DFT results

formula & symmetry & method & frequency of the lowest Γ-point optical mode (negative values denote imaginary frequencies) [cm^-1] \\
\hline
Pd6SnTe2 & P-62m & SevenNet-l3i5 (machine-learned potential) & 31.58 \\
Ba$_2$CN$_2$I$_2$ & C2/m & GGA-PBEsol & 54.32 \\